First-principles data

compound, symmetry, case, method, remark, result
Mn6AgZnN2, P4/mmm, +2% uniaxial strain along [110], LDA, -, mean transverse strain -0.606 %
rock-salt VC, -, -, r2SCAN, -, density of states within about 0.2 eV of the Fermi level 0.541 states/eV per atom; mean Fermi velocity 4.874 10⁵ m/s
Zn2GaSc3O8, Cm, -, PBE, -, mean electron effective mass 0.40 electron masses
Rb₃Co₂Nb₃O₁₂, P-62m, -, PBE+U, -, volume 16.0 Å³ per atom
Mn₃CuZn₄, Cmmm, -, PET-OMat-S (machine-learned potential), -, formation energy 0.00 eV per atom
Tl2Al2SO3, R-3m, on the lattice of Cs2Al2SO3, r2SCAN, -, calculated smallest direct gap 2.131 eV
Pb₃Si, P6₃mc, -, PBE, -, density of states within about 0.2 eV of the Fermi level 0.339 states/eV per atom; shear modulus (Hill average) 9.22 GPa; Young's modulus (Hill average) 25.13 GPa; elastic constant C11 40.92 GPa; elastic constant C12 22.68 GPa; elastic constant C13 25.23 GPa
Al6N5As, P3m1, -, LDA, doubtful: it includes the strain energy of another functional's geometry, formation energy -1.30 eV per atom
AuAlO3, C2/c, -, SevenNet-l3i5 (machine-learned potential), -, formation energy -1.30 eV per atom
Mn₂PBr, Cm, -2% strain applied along the [100] axis, HSEsol, -, net magnetic moment 0.00 μB per atom
Sn₂SSe, Pmn2₁, "biaxial ε∥ = -2%, (010) plane", rev-vdW-DF2, -, "energy relative to the unstrained cell 6.183 meV/atom; mean in-plane stress, positive in tension -1.927 GPa"
In₃AlP₃As, P3m1, -, HSE06, -, calculated smallest direct gap 1.283 eV